Computed values

Calculations on a bilayer of WSiGeN4 (N-Si-N-W-N-Ge-N from the bottom) on WSiGeN4 (N-Ge-N-W-N-Si-N from the bottom) midway between AbBcBbA BcCaCcB and AbBcBbA CaAbAaC stacking (atomic planes listed from the bottom, A/B/C for anions and a/b/c for cations) with r2SCAN+rVV10 (remark: not checked against measurements) yield an energy relative to AbBcBbA BcCaCcB stacking of 14.50 meV per unit cell and an interlayer spacing between the facing atomic planes of 3.087 Å.